Computed values

Q: What does r2SCAN+rVV10 give for a free-standing (001) film of 6 cation layers cut from tetragonal (P42/nmc) HfO2 (indexed on a 3.6 × 3.6 × 5.2 Å cell, with 2 × (O added as a peroxide) on each face per 25 Å² cell) (remark: not checked against measurements; it may have no barrier to the lower form; only metastable)?
A: The cation interlayer relaxation Δd_1,2 vs. bulk (counted from the higher-E_vac surface) is 1.9 %, the cation interlayer relaxation Δd_2,3 vs. bulk (counted from the higher-E_vac surface) is 0.9 %, the cation interlayer relaxation Δd_3,4 vs. bulk (counted from the higher-E_vac surface) is 0.3 %, the cation interlayer relaxation Δd_4,5 vs. bulk (counted from the higher-E_vac surface) is 0.2 % and the cation interlayer relaxation Δd_5,6 vs. bulk (counted from the higher-E_vac surface) is -0.2 %.

Task: estimate the r2SCAN+rVV10 result for a freestanding (010)-oriented ZrO2 thin film 6 cation layers thick, cut from the ferroelectric orthorhombic Pca2_1 phase (polar axis c, at -1.5% biaxial strain, bare) (remark: this method missed its lab check).
Answer: bulk-referenced out-of-plane strain between cation planes 1 and 2 (labeled from the surface, two-face average) -2.7 %, bulk-referenced out-of-plane strain between cation planes 2 and 3 (labeled from the surface, two-face average) 0.3 % and bulk-referenced out-of-plane strain between cation planes 3 and 4 (labeled from the surface, two-face average) -0.4 %